Simulation summary

## TaNbN (space group P4/nmm)
RPBE results
formation energy from the elements: -0.71 eV/atom

## tetragonal Al2ScYN4 (space group P4mm, no. 99)
LDA results
formation energy from the elements: -1.70 eV/atom